Simulation summary

the reaction RuOF4* + H* → RuOF3* + HF* on Ru(0001); rev-vdW-DF2 (remark: this method puts whole depositions too far uphill); energy change of the surface reaction, each species adsorbed on its own: 0.38 eV
OH-terminated amorphous SiO$_2$ (4.1 OH nm⁻²), reaction O-H* + Ru(dmpd)2 → O-Ru(dmpd)* + Hdmpd (Ru(dmpd)2 = bis(2,4-dimethylpentadienyl)ruthenium) at a full inhibitor layer of bis(dimethylamino)dimethylsilane (bound by SiMe2(NMe2)2 + H* → SiC4H12N* + C2H7N; 2.1 per nm²), simulation cell cross-section 1.45 nm²; HSE06-D3(BJ)//r²SCAN+rVV10 (remark: not checked against measurements; one patch of a glass that a learned potential made; the slab has a lower form); final-state energy with products adsorbed, relative to reactants at infinite separation: 0.89 eV
clean Mo(110) surface, reaction FC6H4NH2 → C6H5FN* + H* (by C-H scission), simulation cell cross-section 1.12 nm²; optB88-vdW//r²SCAN+rVV10 (remark: not checked against measurements); final-state energy with products adsorbed, relative to reactants at infinite separation: -2.81 eV